compound; space group; theory; result
tetragonal Mn3Ni12Ag; P4/mmm, #123; r2SCAN meta-GGA; formation energy -0.08 eV/atom
tetragonal Y5IrS4; I4/mmm, #139; r2SCAN meta-GGA; volume 21.8 Å³/atom
rhombohedral SrCaRhZn; R3m, #160; r²SCAN+rVV10; "interband ε2 (0.5 eV) 40; interband ε2 (0.75 eV) 30; interband ε2 (1 eV) 17; interband ε2 (1.25 eV) 13; interband ε2 (1.5 eV) 14; interband ε2 (2 eV) 10"
CaRh6Sb3As; P-6m2; r2SCAN meta-GGA; "electrons per atom (filled shells, As 4s) 1.6; band centre from the Fermi level (filled shells, As 4s) -12.66 eV; electrons per atom (filled shells, As 4p) 3.3; band centre from the Fermi level (filled shells, As 4p) -5.44 eV"